Task: estimate the rev-vdW-DF2//r²SCAN+rVV10 result for TiI4 adsorbed on the fluorinated m-HfO2(-111) surface with a surface F density of 18.3 nm⁻² (intact molecule, surface coverage 0.76 nm^-2) (remark: not checked against measurements; the surface is metastable, as it has a lower form; a bond of the surface opens).
Answer: adsorbate binding energy Eb (more negative = stronger binding) -0.46 eV

Q: What does r²SCAN+rVV10 give for Si2Cl6 adsorbed on α-cristobalite SiO2(101) with 4.9 Si-CH3 per nm² (coverage 0.61 per nm², intact) (remark: not checked against measurements)?
A: The adsorbate binding energy Eb (more negative = stronger binding) is -0.39 eV.

Task: estimate the rev-vdW-DF2//r²SCAN+rVV10 result for iPrOH adsorbed on Si(100)-(2×1), with one Cl on each dimer atom (intact molecule, surface coverage 0.85 nm^-2) (remark: not checked against measurements).
Answer: adsorbate binding energy Eb (more negative = stronger binding) -0.25 eV

Task: estimate the ωB97M-V//r²SCAN+rVV10 result for HNO3 on hydroxylated α-Al2O3(0001) with 15.3 bridging OH per nm² (intact molecule, surface coverage 0.73 nm^-2) (remark: not checked against measurements).
Answer: adsorbate binding energy Eb (more negative = stronger binding) -0.99 eV

Q: What does RPBE-D3//r²SCAN+rVV10 give for Zr(NEtMe)4 adsorbed on β-Si3N4(0001) with 6.0 NH2 and 6.0 NH per nm² (intact molecule, surface coverage 0.67 nm^-2) (remark: not checked against measurements)?
A: The adsorbate binding energy Eb (more negative = stronger binding) is -1.00 eV.